Simulation summary

[DFT-LDA] Au2RhY (#139): elastic constant C13 = 128.7 GPa, elastic constant C33 = 226.5 GPa, elastic constant C44 = 77.14 GPa, Poisson's ratio (Hill average) = 0.335, longitudinal speed of sound in a polycrystal = 4.189 km/s, transverse speed of sound in a polycrystal = 2.088 km/s
[GGA-PBEsol] CuHf6Te2 (#189): bulk modulus = 131 GPa
[r²SCAN] Ru4Ta5W (#123), (1 1 0) face, 6.8 Å film: surface energy = 2.47 J/m2
[DFT-LDA] Fe4Zn3, (001)-oriented film, about 10 Å thick ({100} on the underlying cubic axes), with In for the outermost Zn: work function = 4.35 eV